| Formula | System | Theory | Remark | Initial-state O 1s core-level binding energy shift relative to the O average in the defect-free film [eV] | Change in the atom's initial-state O 1s binding energy on introducing the defect [eV] |
|---|---|---|---|---|---|
| low-density amorphous InGaZnO4 (4.75 g/cm³) | O atom (bonded to 1 In, 1 Ga and 1 Zn; 3.48 Å from the defect) at interstitial H (charge -1; as a hydroxyl; nearest metals Zn at 2.4 Å, In at 2.6 Å, In at 2.6 Å, In at 2.9 Å and Zn at 3.2 Å) | r2SCAN | not checked against measurements; a learned potential made the glass; it may ionize in a larger cell; metals trap two of the electrons, and in HSE06 such forms are almost never as stable as charge +1; without the cell's charged background, about 0.2 eV higher per unit of positive charge; with the core hole its sign may differ | -0.20 | -0.06 |